{"compound": "isolated neutral Ar–Pb diatomic system", "system": "lowest electronic state found, relative to the separate atoms", "method": "scalar-relativistic ωB97M-V", "remark": "not checked against measurements; lacks spin-orbit coupling, which matters here", "interaction energy (2.8 Å apart) [eV]": 0.110, "interaction energy (3 Å apart) [eV]": -0.002}
{"compound": "isolated neutral Cr–Zr diatomic system", "system": "lowest electronic state found, relative to the separate atoms", "method": "scalar-relativistic PBE0", "remark": "not checked against measurements", "interaction energy (0.25 Å apart) [eV]": 9892.7, "interaction energy (0.3 Å apart) [eV]": 6579.3, "interaction energy (0.35 Å apart) [eV]": 4387.7, "interaction energy (0.4 Å apart) [eV]": 3032.3, "interaction energy (0.45 Å apart) [eV]": 2177.0, "interaction energy (0.5 Å apart) [eV]": 1597.5}
{"compound": "isolated neutral Be–Sr diatomic system", "system": "lowest electronic state found, relative to the separate atoms", "method": "scalar-relativistic MP2", "remark": "not checked against measurements", "interaction energy (0.8 Å apart) [eV]": 95.83, "interaction energy (0.9 Å apart) [eV]": 64.46, "interaction energy (1 Å apart) [eV]": 43.58, "interaction energy (1.1 Å apart) [eV]": 29.82, "interaction energy (2.2 Å apart) [eV]": 2.124, "interaction energy (2.4 Å apart) [eV]": 1.394}
{"compound": "isolated neutral Ge–Se diatomic system", "system": "lowest electronic state found, relative to the separate atoms", "method": "scalar-relativistic PBE0", "remark": "not checked against measurements", "interaction energy (0.6 Å apart) [eV]": 972.0, "interaction energy (0.7 Å apart) [eV]": 554.0, "interaction energy (0.8 Å apart) [eV]": 313.5, "interaction energy (0.9 Å apart) [eV]": 186.0, "interaction energy (1 Å apart) [eV]": 114.8, "interaction energy (1.1 Å apart) [eV]": 72.34}
{"compound": "isolated neutral Ni–Rh diatomic system", "system": "lowest electronic state found, relative to the separate atoms", "method": "scalar-relativistic MP2", "remark": "not checked against measurements", "interaction energy (1.3 Å apart) [eV]": 22.88, "interaction energy (2 Å apart) [eV]": -1.572}
{"compound": "isolated neutral N–Ni diatomic system", "system": "lowest electronic state found, relative to the separate atoms", "method": "scalar-relativistic CCSD(T)", "remark": "not checked against measurements", "interaction energy (0.4 Å apart) [eV]": 788.2, "interaction energy (0.45 Å apart) [eV]": 557.5, "interaction energy (0.5 Å apart) [eV]": 390.5, "interaction energy (0.6 Å apart) [eV]": 197.8, "interaction energy (0.7 Å apart) [eV]": 105.7, "interaction energy (0.8 Å apart) [eV]": 59.11}
{"compound": "an isolated pair of neutral Y and Hg atoms", "system": "lowest electronic state found, relative to the separate atoms", "method": "scalar-relativistic ωB97M-V", "remark": "not checked against measurements", "interaction energy (0.35 Å apart) [eV]": 10539.1, "interaction energy (0.4 Å apart) [eV]": 7264.2, "interaction energy (0.45 Å apart) [eV]": 5093.9, "interaction energy (0.5 Å apart) [eV]": 3623.3, "interaction energy (0.6 Å apart) [eV]": 1973.5, "interaction energy (0.7 Å apart) [eV]": 1156.2}
{"compound": "isolated neutral O–Pb diatomic system", "system": "lowest electronic state found, relative to the separate atoms", "method": "scalar-relativistic ωB97M-V", "remark": "not checked against measurements", "interaction energy (0.5 Å apart) [eV]": 1042.1, "interaction energy (0.6 Å apart) [eV]": 582.4, "interaction energy (0.7 Å apart) [eV]": 339.5, "interaction energy (0.8 Å apart) [eV]": 205.0}
{"compound": "isolated neutral He–Nb diatomic system", "system": "lowest electronic state found, relative to the separate atoms", "method": "scalar-relativistic Hartree-Fock", "remark": "not checked against measurements", "interaction energy (0.3 Å apart) [eV]": 747.3, "interaction energy (0.35 Å apart) [eV]": 537.2, "interaction energy (0.4 Å apart) [eV]": 391.5, "interaction energy (0.45 Å apart) [eV]": 288.2, "interaction energy (0.5 Å apart) [eV]": 214.7, "interaction energy (0.6 Å apart) [eV]": 124.2}
{"compound": "isolated neutral Li–B diatomic system", "system": "lowest electronic state found, relative to the separate atoms", "method": "scalar-relativistic Hartree-Fock", "remark": "not checked against measurements", "interaction energy (0.6 Å apart) [eV]": 36.48, "interaction energy (0.7 Å apart) [eV]": 23.83, "interaction energy (0.8 Å apart) [eV]": 16.60, "interaction energy (0.9 Å apart) [eV]": 11.97, "interaction energy (1 Å apart) [eV]": 8.672, "interaction energy (1.1 Å apart) [eV]": 6.163}
{"compound": "an isolated pair of neutral Xe and Lu atoms", "system": "lowest electronic state found, relative to the separate atoms", "method": "scalar-relativistic Hartree-Fock", "remark": "not checked against measurements", "interaction energy (0.9 Å apart) [eV]": 472.1, "interaction energy (1 Å apart) [eV]": 309.4, "interaction energy (1.1 Å apart) [eV]": 208.8, "interaction energy (1.2 Å apart) [eV]": 143.0, "interaction energy (1.3 Å apart) [eV]": 99.93, "interaction energy (1.4 Å apart) [eV]": 71.04}
{"compound": "an isolated pair of neutral Fe and Tc atoms", "system": "lowest electronic state found, relative to the separate atoms", "method": "scalar-relativistic PBE0", "remark": "not checked against measurements", "interaction energy (1.2 Å apart) [eV]": 32.67, "interaction energy (1.3 Å apart) [eV]": 17.89, "interaction energy (1.4 Å apart) [eV]": 9.391, "interaction energy (1.5 Å apart) [eV]": 4.770, "interaction energy (1.6 Å apart) [eV]": 2.458, "interaction energy (1.8 Å apart) [eV]": 0.557}